With DFT-r2SCAN, we obtain for CaAl2O(BO3)2 (space group R32) an electrons per atom (filled shells, Al 3p) of 0.7, a band centre from the valence band top (filled shells, Al 3p) of -3.34 eV, an electrons per atom (filled shells, B 2p) of 1.0, a band centre from the valence band top (filled shells, B 2p) of -4.59 eV, an electrons per atom (filled shells, O 2p) of 5.1 and a band centre from the valence band top (filled shells, O 2p) of -2.67 eV.
With DFT-r2SCAN, we obtain for LaFe2SiP (space group I4mm) an electrons per atom (filled shells, La 5d) of 2.3, a band centre from the Fermi level (filled shells, La 5d) of -3.05 eV, an electrons per atom (filled shells, La 4f) of 0.2, a band centre from the Fermi level (filled shells, La 4f) of -2.11 eV, an electrons per atom (filled shells, Fe 3d) of 6.8 and a band centre from the Fermi level (filled shells, Fe 3d) of -2.52 eV.
Calculations on BaPt2SnSb (space group P21/m) with DFT-r2SCAN yield an electrons per atom (filled shells, Sn 5p) of 2.9, a band centre from the Fermi level (filled shells, Sn 5p) of -3.14 eV, an electrons per atom (filled shells, Sb 5s) of 1.7, a band centre from the Fermi level (filled shells, Sb 5s) of -9.87 eV, an electrons per atom (filled shells, Sb 5p) of 3.6 and a band centre from the Fermi level (filled shells, Sb 5p) of -3.67 eV.
Calculations on Ba2PdPH (space group P21/m) with r²SCAN+rVV10 yield an electrons per atom (filled shells, Ba 5p) of 6.0, a band centre from the valence band top (filled shells, Ba 5p) of -13.90 eV, an electrons per atom (filled shells, Pd 4d) of 9.5, a band centre from the valence band top (filled shells, Pd 4d) of -2.99 eV, an electrons per atom (filled shells, P 3p) of 4.7 and a band centre from the valence band top (filled shells, P 3p) of -2.16 eV.
With r²SCAN+rVV10, we obtain for LiOTf (LiCSO3F3) (space group P21/c) an electrons per atom (filled shells, C 2p) of 1.6, a band centre from the valence band top (filled shells, C 2p) of -7.67 eV, an electrons per atom (filled shells, S 3p) of 1.6, a band centre from the valence band top (filled shells, S 3p) of -6.43 eV, an electrons per atom (filled shells, O 2p) of 4.9 and a band centre from the valence band top (filled shells, O 2p) of -2.54 eV.
With r²SCAN+rVV10, we obtain for Pd(O2)Cl2 (space group P-1) an electrons per atom (filled shells, Pd 4d) of 8.8, a band centre from the valence band top (filled shells, Pd 4d) of -1.92 eV, an electrons per atom (filled shells, Cl 3p) of 5.3, a band centre from the valence band top (filled shells, Cl 3p) of -3.29 eV, an electrons per atom (filled shells, O 2p) of 3.7 and a band centre from the valence band top (filled shells, O 2p) of -5.25 eV.
With r²SCAN+rVV10, we obtain for C19H17NO3 (space group P-1) an electrons per atom (filled shells, N 2p) of 3.7 and a band centre from the valence band top (filled shells, N 2p) of -6.00 eV.
Calculations on Cu5Te2Se2 (space group C2/m) with DFT-r2SCAN yield an electrons per atom (filled shells, Cu 3d) of 9.7, a band centre from the Fermi level (filled shells, Cu 3d) of -2.64 eV, an electrons per atom (filled shells, Te 5s) of 1.9, a band centre from the Fermi level (filled shells, Te 5s) of -11.46 eV, an electrons per atom (filled shells, Te 5p) of 4.5 and a band centre from the Fermi level (filled shells, Te 5p) of -3.05 eV.
Calculations on NaPdNp2Se4 (space group Cmcm) with DFT-r2SCAN yield an electrons per atom (filled shells, Pd 4d) of 9.2, a band centre from the Fermi level (filled shells, Pd 4d) of -2.41 eV, an electrons per atom (filled shells, Np 6d) of 2.1, an electrons per atom (filled shells, Np 5f) of 4.1, a band centre from the Fermi level (filled shells, Np 5f) of -0.84 eV and an electrons per atom (filled shells, Se 4p) of 4.5.
With DFT-r2SCAN, we obtain for La2Ni3As4 (space group P-4m2) an electrons per atom (filled shells, La 5d) of 2.2, an electrons per atom (filled shells, La 4f) of 0.2, a band centre from the Fermi level (filled shells, La 4f) of -1.91 eV, an electrons per atom (filled shells, Ni 3d) of 8.9, a band centre from the Fermi level (filled shells, Ni 3d) of -2.02 eV and an electrons per atom (filled shells, As 4s) of 1.6.
With DFT-r2SCAN, we obtain for RbK2H3 (space group Immm) an electrons per atom (filled shells, Rb 4p) of 6.0, a band centre from the valence band top (filled shells, Rb 4p) of -10.31 eV, an electrons per atom (filled shells, K 3p) of 6.0, a band centre from the valence band top (filled shells, K 3p) of -13.03 eV, an electrons per atom (filled shells, H 1s) of 1.6 and a band centre from the valence band top (filled shells, H 1s) of -0.37 eV.
Calculations on Cu3Te2Se (space group Imm2) with DFT-r2SCAN yield an electrons per atom (filled shells, Se 4p) of 4.8 and a band centre from the Fermi level (filled shells, Se 4p) of -3.26 eV.
With r²SCAN+rVV10, we obtain for Ca2AcPaSb4 (space group P2/m) an electrons per atom (filled shells, Sb 5s) of 1.6, a band centre from the valence band top (filled shells, Sb 5s) of -8.48 eV, an electrons per atom (filled shells, Sb 5p) of 4.0 and a band centre from the valence band top (filled shells, Sb 5p) of -1.64 eV.
Calculations on ordered CoGa0.5Al0.5 (space group P4/mmm) with DFT-r2SCAN yield an electrons per atom (filled shells, Co 3d) of 8.0, a band centre from the Fermi level (filled shells, Co 3d) of -2.10 eV, an electrons per atom (filled shells, Ga 4s) of 1.0, a band centre from the Fermi level (filled shells, Ga 4s) of -8.06 eV, an electrons per atom (filled shells, Ga 4p) of 2.4 and a band centre from the Fermi level (filled shells, Ga 4p) of -4.69 eV.
Calculations on C8H14N6S2Zn (space group P-1) with r²SCAN+rVV10 yield an electrons per atom (filled shells, H 1s) of 0.6, a band centre from the valence band top (filled shells, H 1s) of -5.91 eV, an electrons per atom (filled shells, S 3p) of 4.6 and a band centre from the valence band top (filled shells, S 3p) of -2.70 eV.
Calculations on La2AuAl6Si4 (space group R-3m) with DFT-r2SCAN yield an electrons per atom (filled shells, Al 3p) of 2.0, a band centre from the Fermi level (filled shells, Al 3p) of -4.45 eV, an electrons per atom (filled shells, Si 3p) of 3.1 and a band centre from the Fermi level (filled shells, Si 3p) of -3.18 eV.